[r2SCAN] Si-I, substitutional Se atom complexed with a substitutional Ga atom, μ_tot(q = +1) = 0 μB, μ_tot(q = 0) = 1 μB (remark: depends on the cell's size): generalised configuration coordinate offset ΔQ between the +1 and 0 charge states = 0.78 amu^½ Å, ΔR_max between charge states +1 and 0 = 0.05 angstrom
[HISS] monoclinic ZrO2 in P2_1/c, substitutional As impurity at the O site, at the O site with 3 Zr neighbors (average distance 2.09 Å), spin moment 1 μB in the +6 charge state and 0 μB in the +5 charge state, with the +5 charge state in a metastable structure (remark: it has rearranged away from the named sites; one charge is never the lowest (negative U); an unsure charge correction): generalised configuration coordinate offset ΔQ between the +6 and +5 charge states = 3.74 amu^½ Å, ΔR_max between charge states +6 and +5 = 0.37 angstrom
[HSE06] ZB GaAs, As vacancy defect complexed with a substitutional O impurity at the As site, net magnetization 0 μB (q = +2), 1 μB (q = +1), metastable geometry for q = +2 (remark: one charge is never the lowest (negative U)): generalised configuration coordinate offset ΔQ between the +2 and +1 charge states = 7.69 amu^½ Å, ΔR_max between charge states +2 and +1 = 0.64 angstrom
[HSE06] β-Ga2O3, substitutional Sr impurity at the Ga site, at the Ga site with 6 O neighbors (average distance 2.00 Å), spin moment 2 μB in the +1 charge state and 1 μB in the 0 charge state, with the 0 charge state in a metastable structure (remark: the same atoms are lower as another defect): generalised configuration coordinate offset ΔQ between the +1 and 0 charge states = 2.59 amu^½ Å, ΔR_max between charge states +1 and 0 = 0.22 angstrom
[DD-r2SCAN] 4H-SiC in P63mc, Cl on C's site next to interstitial H, on the quasi-cubic site of C, net spin 0 μB at charge +2 and 1 μB at charge +1: generalised configuration coordinate offset ΔQ between the +2 and +1 charge states = 1.63 amu^½ Å, ΔR_max between charge states +2 and +1 = 0.28 angstrom
[HSE06] wurtzite GaN in P6_3mc, substitutional Zn impurity at the Ga site complexed with a substitutional Li impurity at the Ga site, net magnetization 1 μB (q = 0), 2 μB (q = -1), metastable geometry for q = -1: generalised configuration coordinate offset ΔQ between the 0 and -1 charge states = 3.24 amu^½ Å, ΔR_max between charge states 0 and -1 = 0.32 angstrom
[DD-r2SCAN] periclase (MgO), substitutional Sc impurity at the Mg site, μ_tot(q = +1) = 0 μB, μ_tot(q = 0) = 1 μB: generalised configuration coordinate offset ΔQ between the +1 and 0 charge states = 1.17 amu^½ Å, ΔR_max between charge states +1 and 0 = 0.12 angstrom
[DD-r2SCAN] wurtzite AlN in P6_3mc, Al vacancy defect complexed with a substitutional C impurity at the N site, μ_tot(q = +2) = 0 μB, μ_tot(q = +1) = 1 μB (remark: it has rearranged away from the named sites; the same atoms are lower as another defect; one charge is never the lowest (negative U); an unsure charge correction): generalised configuration coordinate offset ΔQ between the +2 and +1 charge states = 1.39 amu^½ Å, ΔR_max between charge states +2 and +1 = 0.25 angstrom
[DD-r2SCAN] diamond-cubic Ge, substitutional Pd atom, μ_tot(q = -1) = 1 μB, μ_tot(q = -2) = 0 μB (remark: the spin is unsure): generalised configuration coordinate offset ΔQ between the -1 and -2 charge states = 3.47 amu^½ Å, ΔR_max between charge states -1 and -2 = 0.19 angstrom
[HSE06] m-HfO2, O vacancy defect complexed with an O vacancy defect, on O bonded to 3 Hf at 2.08 Å on average and O bonded to 3 Hf at 2.08 Å on average, magnetization 1 μB per cell at charge +3 and 0 μB per cell at charge +2 (remark: the pair isn't bound at some charges): generalised configuration coordinate offset ΔQ between the +3 and +2 charge states = 3.50 amu^½ Å, ΔR_max between charge states +3 and +2 = 0.22 angstrom
[HSE06] Ge on Si's site near the interface of HfO2/SiO2 on Si(001), 1.2 Å into the amorphous SiO2 from interface 2, the first interface of SiO2 with HfO2, at a site bonded to 4 O (remark: one site in one model; one charge is only metastable; includes a wider rearrangement of the stack; this method missed its lab check; includes rebonding): mass-weighted structural difference between the equilibrium geometries in charge states 0 and -1 = 14.5 amu^½ Å
[r2SCAN] anatase TiO2 in I41/amd, vacancy of Ti, net spin 1 μB at charge -1 and 0 μB at charge -2, in a metastable form at charge -2 (remark: one charge is never the lowest (negative U)): generalised configuration coordinate offset ΔQ between the -1 and -2 charge states = 2.00 amu^½ Å, ΔR_max between charge states -1 and -2 = 0.16 angstrom
[HSE06] interstitial H near the interface of Al2O3 on Al0.25Ga0.75N(0001), 4.6 Å into the amorphous Al2O3 from interface 2, the N face, (000-1), of Al0.25Ga0.75N against Al2O3, bonded to 1 O at charge +1, bonded to 1 Al at charge -1 (remark: one site in one model; one charge is only metastable; its depth differs with its charge; this method missed its lab check; includes rebonding): mass-weighted structural difference between the equilibrium geometries in charge states +1 and 0 = 3.9 amu^½ Å
[r2SCAN] Si2N2O in Cmc21, Ni on Si's site, net spin 4 μB at charge 0 and 3 μB at charge -1 (remark: the spin is unsure): generalised configuration coordinate offset ΔQ between the 0 and -1 charge states = 0.86 amu^½ Å, ΔR_max between charge states 0 and -1 = 0.08 angstrom
[DD-r2SCAN] c-In2O3, substitutional Se impurity at the O site, net magnetization 1 μB (q = +3), 0 μB (q = +2), metastable geometry for q = +2 (remark: it has rearranged away from the named sites; one charge is never the lowest (negative U)): generalised configuration coordinate offset ΔQ between the +3 and +2 charge states = 5.60 amu^½ Å, ΔR_max between charge states +3 and +2 = 0.38 angstrom
[r2SCAN] alpha-quartz SiO2 in P3_221, interstitial Li complexed with a substitutional S impurity at the O site, μ_tot(q = 0) = 1 μB, μ_tot(q = -1) = 0 μB (remark: one charge is never the lowest (negative U)): generalised configuration coordinate offset ΔQ between the 0 and -1 charge states = 5.61 amu^½ Å, ΔR_max between charge states 0 and -1 = 0.44 angstrom